compound	symmetry	system	method	remark	result	experimental value
orthorhombic C₂₆H₁₈N₄Ni	Cmc2₁	under 4 GPa	r2SCAN+rVV10	-	longest N–neighbour distance in the first coordination sphere 1.392 Å; (V − V0)/V0 -14.04 %	-
C6H11NSe5	P1	at 6 GPa	r2SCAN+D3(BJ)	-	harmonic mean of the directional hole effective masses 1.667 m0	-
rhombohedral As₂S₂Se	R3̄m	-0.75% biaxial strain parallel to (0001)	r2SCAN+D3(BJ)	-	me* 0.17 m0	-
platinum	-	-	hybrid DFT (HSE06)	-	calculated band-gap energy 0.00 eV	band gap 0 eV (a metal, no gap)
monoclinic Y₅O₇	C2/m	-	DFT (LDA)	-	electronic density of states near the Fermi level (within about 0.4 eV) 0.131 states/eV per atom	-
cubic Zn₃PbTe₄	P4̄3m	-	DFT (r2SCAN)	doubtful: the gap is so narrow that the bands may be inverted	harmonic mean of the directional hole effective masses 0.515 m0	-
hexagonal RbHgNO₃Cl₂	P6₃/mmc	-	CAM-B3LYP	-	calculated min. direct gap 8.387 eV	-
rhombohedral PbCrF₆	R3̄m	-	DFT-PBEsol	-	volume 12.6 Å3/atom	-
HfSTe	P21/m	-	PET-MAD-S 1.6 (machine-learned potential)	doubtful: it includes the strain energy of another functional's geometry	E − E(R3̄m) -19.84 meV/atom	-
TaNbPt8	Cmmm	-	DFT (r2SCAN)	-	volume 15.7 Å3/atom	-
triclinic C₆H₈O₄	P1	-	HSE06+D3	doubtful	me* 2.44 m0	-
orthorhombic CsRbMnF₅	Pmmm	-	hybrid DFT (HSE06)	-	formation energy from the elements -2.89 eV per atom	-
hexagonal Hf₂ZrW₃N₆	P6̄2m	-	DFT (LDA)	-	volume 10.7 Å3/atom	-
trigonal Cr₄Co₂CAs	P3̄m1	-	AM05	-	electronic density of states near the Fermi level (within about 0.2 eV) 1.066 states/eV per atom	-
cubic AgPdSn	F4̄3m	using the AgAuSn cell parameters	DFT-PBEsol	-	C44 9.59 GPa; Poisson's ratio (Hill) 0.440; longitudinal sound velocity vl (polycrystalline) 3.044 km s⁻¹; transverse elastic wave velocity in the polycrystal 0.996 km s⁻¹; Debye temperature from elastic constants 120.9 K	-
Fr2ZnCdAs2	P-6m2	-	r2SCAN+D4+SOC	-	volume 33.7 Å3/atom	-